Simulation summary

Boltzmann equation in PET-MAD, on a structure that the potential relaxed and DFT didn't run on tetragonal RaTe₃ in P4̄2₁m, temperature: 300 finished: average lattice thermal conductivity at 300 K from the Boltzmann transport equation with a machine-learned potential = 0.41 W/mK, lattice contribution to the thermal conductivity at 300 K, maximum over all directions (Boltzmann transport, machine-learnt potential) = 0.42 W/mK, Boltzmann-transport lattice thermal conductivity κl along the poorest-conducting direction at 300 K from a machine-learned force field = 0.41 W/mK, κL,max/κL,min at 300 K (MLIP, BTE) = 1.02, κL,avg (300 K, isotopically pure, BTE, MLIP) = 0.41 W/mK, mean ratio of phonon linewidth to phonon frequency at 300 K from the Boltzmann equation with MLIP force constants = 5.0 %